With r²SCAN, we obtain for Nb on Hf's site next to Si on Hf's site in monoclinic HfO2 [P21/c] (charge +1) a QTAIM charge of a single O atom 1.5 Å away from the defect centre of -1.23 e, a QTAIM charge of a single O atom 1.6 Å away from the defect centre of -1.26 e, a QTAIM charge of a single O atom 2.0 Å away from the defect centre of -1.49 e, a mean Bader charge per atom for 2 O atoms lying 2.4 Å from the defect center of -1.48 e, a QTAIM charge of a single O atom 2.7 Å away from the defect centre of -1.31 e and a QTAIM charge of a single O atom 2.8 Å away from the defect centre of -1.32 e.

Calculations on a N(O)-Si(La) pair in hexagonal lanthanum oxide [P-3m1] (charge 0, on the O site with 4 La at 2.37 to 2.45 Å, atom: O with 1 Si at 1.68 Å and 3 La at 2.64 to 2.73 Å, 1.7 Å from the defect) with r²SCAN yield a ground-state Bader charge of O of -1.56 e and an O Bader charge variation ΔQ with respect to the perfect lattice of -0.20 e.

With r²SCAN, we obtain for a Mg(Zr)-Mg(Zr) pair in m-zirconia (charge -2, atom: O with 1 O at 1.49 Å, 1 Mg at 2.04 Å and 1 Zr at 2.23 Å, 2.0 Å from the defect) a ground-state Bader charge of O of -0.73 e and an O Bader charge variation ΔQ with respect to the perfect lattice of 0.57 e.

Calculations on a surface O atom (bonded to Si, and to Zr of the adsorbate; 0.2 Å below the adsorbate-free surface's top heavy atom) beside the adsorbed product of the step O-Zr(C5H5)(NMe2)2* + O3 → O-Zr(NMe2)2(C5H5O3)* (earlier: ZrCp(NMe2)3 binds at O-H and loses NMe2 as HNMe2) on α-cristobalite SiO2(101) with 4.9 Q³ silanols/nm² (surface concentration Γ = 0.61 nm⁻²) with r2SCAN on r2SCAN+rVV10 geometries (remark: the product may have lower forms) yield a ground-state Bader charge of O of -1.50 e and a QTAIM charge of O in the presence of the core hole, including the hole's charge of -0.86 e.

With r²SCAN, we obtain for a Sn(In)-Zn(In) pair in bixbyite indium oxide (charge 0, on the In site with 6 O at 2.13 to 2.23 Å and the In site with 6 O at 2.18 Å, atom: O with 1 Sn at 2.05 Å, 2 In at 2.13 to 2.21 Å and 1 Zn at 2.41 Å, 2.1 Å from the defect) a ground-state Bader charge of O of -1.29 e and an O Bader charge variation ΔQ with respect to the perfect lattice of 0.00 e.

With r2SCAN on r2SCAN+rVV10 geometries, we obtain for a surface O atom (bonded to H and 2 Ti; 1.2 Å below the adsorbate-free surface's top heavy atom) beside intact adsorbed SiF4 on hydroxylated anatase TiO2(001), with 4.7 terminal OH per nm² (coverage 0.78 per nm²) (remark: the real surface's full reconstruction is left out) a ground-state Bader charge of O of -1.25 e and a QTAIM charge of O in the presence of the core hole, including the hole's charge of -0.82 e.

With r2SCAN on r2SCAN+rVV10 geometries, we obtain for a surface O atom (bonded to 2 H and Al; donating an H bond to Cl; 0.2 Å above the adsorbate-free surface's top heavy atom) beside intact adsorbed HfCl4 on hydroxylated (1-102)-oriented α-Al2O3 slab with 4.1 singly coordinated and 4.1 bridging OH groups per nm² (surface concentration Γ = 0.82 nm⁻²) (remark: a bond of the surface opens) a ground-state Bader charge of O of -1.42 e and a QTAIM charge of O in the presence of the core hole, including the hole's charge of -1.03 e.